{"compound": "bare TiN(100) versus amorphous SiO2 with 4.1 OH per nm²", "system": "initial uptake of RuO4 after the inhibitor pyrrole (100 Pa; a full layer wherever it stays), partial pressure of the precursor: 10 Pa", "method": "transition-state theory on r2SCAN+rVV10 (no better than guessing on published processes)", "remark": "this method missed its lab check on sticking probabilities; first steps on ideal surfaces, not a film's selectivity; one patch of a glass that a learned potential made; the limits are for a further step that takes 1 s or no time; the slab has a lower form; this approach missed its lab check on selectivity; uptake on SiO2 is rough; uptake on TiN(100) may be too high", "lower limit of log10 of the uptake rate on TiN(100) over that on SiO2 at 150 °C": 11.3, "lower limit of log10 of the uptake rate on TiN(100) over that on SiO2 at 250 °C": 10.0, "lower limit of log10 of the uptake rate on TiN(100) over that on SiO2 at 350 °C": 9.1, "upper estimate of the log10 relative uptake rate, TiN (100) versus SiO2, at 150 °C": 23.4, "upper estimate of the log10 relative uptake rate, TiN (100) versus SiO2, at 250 °C": 22.0, "upper estimate of the log10 relative uptake rate, TiN (100) versus SiO2, at 350 °C": 21.1}